Task: estimate the r2SCAN meta-GGA result for La4CoSn2 (P21/m).
Answer: states at the Fermi level 0.51 per eV per atom